| Crystal | Space group | Case | Functional | Result |
|---|---|---|---|---|
| orthorhombic tridymite (SiO2) | C222_1 | uniaxial ε_[100] = +1.6%, ε_⊥ = 0 | GGA-PBE | mean nearest-neighbour (NN) spacing 1.620 Å; shortest O–neighbor distance in the first coordination shell 1.614 Å; maximum first-shell bond length around oxygen 1.626 Å |
| NaLaZr2O6 | Pmma | +3.6% biaxial strain in the (010) plane, other dimensions held | r²SCAN | mean nearest-neighbour (NN) spacing 2.187 Å; shortest O–neighbor distance in the first coordination shell 2.044 Å; maximum first-shell bond length around oxygen 2.450 Å |
| WHfN2 | P-6m2 | (0001) in-plane biaxial strain of +4.5%, no out-of-plane cell relaxation | r²SCAN | mean nearest-neighbour (NN) spacing 2.245 Å; shortest N–neighbor distance in the first coordination shell 2.200 Å; maximum first-shell bond length around nitrogen 2.597 Å |
| ordered Mg0.5Zn0.5O | P3m1 | uniaxial ε_[11-20] = +3%, ε_⊥ = 0 | GGA-PBEsol | mean nearest-neighbour (NN) spacing 1.992 Å; shortest Zn–neighbor distance in the first coordination shell 1.996 Å; maximum first-shell bond length around zinc 2.005 Å |
| MgSiO3 | Cm | (100) in-plane biaxial strain of +1.5%, no out-of-plane cell relaxation | GGA-PBEsol | mean nearest-neighbour (NN) spacing 1.752 Å; shortest Mg–neighbor distance in the first coordination shell 1.833 Å; maximum first-shell bond length around magnesium 2.387 Å |
| Si5C3Ge2 | R3m | +1% biaxial strain in the (0001) plane, other dimensions held | GGA-PBEsol | mean nearest-neighbour (NN) spacing 1.998 Å; shortest Ge–neighbor distance in the first coordination shell 2.304 Å; maximum first-shell bond length around germanium 2.415 Å |
| RuW3 | P2/m | [010], [100] shear strain component = +1.2% | r²SCAN | mean nearest-neighbour (NN) spacing 2.689 Å; shortest Ru–neighbor distance in the first coordination shell 2.705 Å; maximum first-shell bond length around ruthenium 2.746 Å |
| Pt7Ir | Cmmm | (001) in-plane biaxial strain of -1.5%, no out-of-plane cell relaxation | GGA-PBEsol | mean nearest-neighbour (NN) spacing 2.702 Å; shortest Pt–neighbor distance in the first coordination shell 2.695 Å; maximum first-shell bond length around platinum 2.760 Å |
| hexagonal NiMg2 | - | (10-10) in-plane biaxial strain of +2.4%, no out-of-plane cell relaxation | GGA-PBEsol | mean nearest-neighbour (NN) spacing 2.649 Å; shortest Ni–neighbor distance in the first coordination shell 2.588 Å; maximum first-shell bond length around nickel 2.718 Å |
| SbScSeTe2 | R3m | on the lattice of SbGaSeTe2 | PBE+D3(BJ) | mean nearest-neighbour (NN) spacing 2.845 Å; average of the 6 shortest interatomic distances from the Sc site 2.813 Å |
| TaMoS2Te2 | - | nanosheet | GGA-PBEsol | mean nearest-neighbour (NN) spacing 2.540 Å; thickness between the outermost atoms 3.887 Å; unit cell dimension a 3.364 Å; cell length b 5.795 Å; average of the 6 shortest interatomic distances from the Mo site 2.636 Å |
| Pt2GeSi | Pmc21 | +1.12% shear strain between [001] and [100] | GGA-PBEsol | mean nearest-neighbour (NN) spacing 2.434 Å; shortest Ge–neighbor distance in the first coordination shell 2.492 Å; maximum first-shell bond length around germanium 2.956 Å |